r2SCAN+rVV10 gives rhombohedral BiRbS2 (R-3m) a r2SCAN phonon thermal conductivity in the a direction at room temperature from Boltzmann transport theory of 1.81 W/(m·K), a b-axis κl at room temperature obtained by solving the BTE with the r²SCAN functional of 1.81 W/(m·K), a lattice thermal conductivity κL in the c direction at room temperature from the phonon BTE with the r2SCAN functional of 1.38 W/(m·K), a phonon mean free path at 50% cumulative lattice thermal conductivity at room temperature (BTE, r2SCAN) of 9.8 nm, an isotopically pure average lattice thermal conductivity at room temperature (r2SCAN, BTE) of 1.67 W/(m·K) and a four-phonon scattering fraction for heat-carrying modes at room temperature from the Boltzmann transport equation with r2SCAN of 16.1 %.